Formula, Symmetry, Case, Theory, Remark, Result
LaMg2Cu9, "P63/mmc, No. 194", r2SCAN structure, LAK, -, ⟨v_F⟩ 4.77 ×10⁵ m/s
the gas-phase reaction Sb(iBu)3 → Sb(iBu)2 + iBu, -, -, a collision-limit estimate on ωB97M-V//PBE0-D3(BJ), not checked against measurements, log₁₀ of the upper-bound high-pressure-limit rate coefficient in s⁻¹ at 200 °C -5.6; log₁₀ of the upper-bound high-pressure-limit rate coefficient in s⁻¹ at 300 °C -0.9; log₁₀ of the upper-bound high-pressure-limit rate coefficient in s⁻¹ at 400 °C 2.3
β-Ga2O3 (C2/m) with H on 2.78% of the O sites (1.6×10²¹ cm⁻³), -, "periodic array of neutral dopants, site beside 3 Ga (1 of them tetrahedral), at the undoped r2SCAN lattice, site symmetry m, no spin-orbit coupling", LAK on r2SCAN geometries, "the same calculation in HSE06 missed its lab check; another form is close in energy, and other methods may prefer it", electron effective mass from the plasma frequency 0.626 m_e; unscreened plasma frequency 1.87 eV
SiH3Cl(ads) on clean Co(0001), -, "coverage 1.19 per nm², reacted: split into SiH2Cl (on Co) and H (on Co), 1 Si-H bond opened", r2SCAN+rVV10, -, nonlocal dispersion contribution to the adsorption energy -0.35 eV